Simulation summary

| Crystal | Space group | Theory | Remark | Result |
|---|---|---|---|---|
| SrNiTeO<sub>6</sub> | P312 | PBEsol+U | doubtful | hole mass (harmonic mean over directions) 3.220 m_e |
| CsNa<sub>2</sub>SbSe<sub>4</sub> | I-42m | SOGGA11 | - | hole mass (harmonic mean over directions) 2.936 m_e |
| Ba<sub>2</sub>SrLa<sub>4</sub>O<sub>9</sub> | R3 | DFT-PBEsol | - | hole mass (harmonic mean over directions) 2.791 m_e; shear modulus (Hill average) 31.10 GPa; Young's modulus (Hill average) 84.25 GPa; elastic constant C11 149.6 GPa; elastic constant C12 83.57 GPa; elastic constant C13 60.77 GPa |
| SrMgCdAs<sub>2</sub>O<sub>8</sub> | R3 | r2SCAN+D3(BJ) | doubtful | hole mass (harmonic mean over directions) 3.919 m_e |
| Sr<sub>4</sub>SeTe<sub>3</sub> | Cmmm | mBJ | - | hole mass (harmonic mean over directions) 0.472 m_e |
| ScSeF | Cmcm | optB86b-vdW | - | hole mass (harmonic mean over directions) 0.479 m_e |
| CsRbCa<sub>2</sub>Sb<sub>2</sub> | P4mm | v2-sregTM | doubtful | hole mass (harmonic mean over directions) 2.699 m_e |
| K<sub>2</sub>MgH<sub>3</sub>F | Immm | r2SCAN+D4 | - | hole mass (harmonic mean over directions) 1.752 m_e |
| K2CdPbO4 | I-42m | DFT-r2SCAN | doubtful | hole mass (harmonic mean over directions) 2.823 m_e |
| RaIn<sub>2</sub>Br<sub>6</sub> | R3 | rev-vdW-DF2 | doubtful | hole mass (harmonic mean over directions) 3.037 m_e |
| Y3GaInN5 | Imm2 | DFT-PBEsol | - | hole mass (harmonic mean over directions) 0.434 m_e |
| HgCd<sub>2</sub>S<sub>2</sub>Se | I-4m2 | GLLB-SC | - | hole mass (harmonic mean over directions) 0.228 m_e |
| CaLaZnSbO<sub>6</sub> | Cm | DFT-r2SCAN | doubtful | hole mass (harmonic mean over directions) 0.972 m_e |
| CaOsO<sub>4</sub> | I4<sub>1</sub>/a | MS-PBEl | - | hole mass (harmonic mean over directions) 4.625 m_e; largest spin moment on one atom 1.081 μB |
| BeCuGaSe<sub>3</sub> | Cm | MVS | doubtful | hole mass (harmonic mean over directions) 0.962 m_e |
| LuTl<sub>2</sub>InCl<sub>6</sub> | R3 | mBEEF | - | hole mass (harmonic mean over directions) 1.100 m_e |
| CuAgIn<sub>2</sub>Se<sub>2</sub>Te<sub>2</sub> | P1 | DFT-r2SCAN | doubtful: the gap is so narrow that the bands may be inverted | hole mass (harmonic mean over directions) 0.134 m_e |
| NaPtO<sub>6</sub>I | P312 | DFT-r2SCAN | - | hole mass (harmonic mean over directions) 3.323 m_e |
| Cs<sub>4</sub>SiCN<sub>4</sub> | C2/m | DFT-r2SCAN | doubtful | hole mass (harmonic mean over directions) 3.051 m_e |
| GeHfO<sub>3</sub> | R3m | DFT (LDA) | - | hole mass (harmonic mean over directions) 1.329 m_e |
| LiThNSe | R-3m | DFT-r2SCAN | - | hole mass (harmonic mean over directions) 1.027 m_e |
| SnGeSi2O8 | P2/m | DFT-PBEsol | - | hole mass (harmonic mean over directions) 1.306 m_e; shear modulus (Hill average) 145.7 GPa; Young's modulus (Hill average) 366.3 GPa; Poisson's ratio (Hill average) 0.257; longitudinal speed of sound in a polycrystal 8.919 km/s |
| Na<sub>4</sub>BaAs<sub>2</sub> | R-3m | DFT-PBEsol | - | hole mass (harmonic mean over directions) 0.615 m_e; shear modulus (Hill average) 17.62 GPa; Young's modulus (Hill average) 43.70 GPa; elastic constant C11 59.65 GPa; elastic constant C12 19.48 GPa |
| PbSiTeO<sub>6</sub> | P312 | DFT-r2SCAN | - | hole mass (harmonic mean over directions) 0.651 m_e |